Simulation summary

The reaction O-Si(SiCl3)Cl2* + iPrOH → O-Si(SiCl3)Cl(OiPr)* + HCl (co-reactant's ligand exchange; following O-H* + Si2Cl6 → O-Si(SiCl3)Cl2* + HCl; the grafted Si is bonded to one O of the surface; SiCl3 = trichlorosilyl) on α-cristobalite SiO2(101) with a single-silanol density of 4.9 nm⁻² (slab area 1.63 nm² per cell) was studied in transition-state theory on HSE06-D3(BJ)//r2SCAN+rVV10 with a CCSD(T) cluster correction (remark: r2SCAN+rVV10 missed its lab check on barriers; a higher saddle may lie on the way), where its log10 of the first-order rate constant in s⁻¹ for barrier crossing from the adsorbed state at 300 °C equals 5.3 and its log10 of the first-order rate constant in s⁻¹ for barrier crossing from the adsorbed state at 400 °C equals 6.2.